Q: What does DFT-HSE06 give for AgCu<sub>2</sub>Zn<sub>3</sub> [No. 123]?
A: The electronic DOS in a window of about ±0.2 eV centered on the Fermi energy is 0.197 states/eV per atom.